Simulation summary

a-InGaZnO4 (cooling rate 270 K/ps), O atom (bonded to 1 In, 2 Ga and 1 Zn; 3.67 Å from the defect) at interstitial H (charge -1; as H on metal; nearest metals Zn at 1.7 Å, In at 1.8 Å, Ga at 3.0 Å, Zn at 3.0 Å and Ga at 3.5 Å) by HSE06 on r2SCAN geometries (remark: such values missed their lab check; a learned potential made the glass; usually not the lowest form at this charge) → C_Q (e²qQ/h) of ¹⁷O 3.68 MHz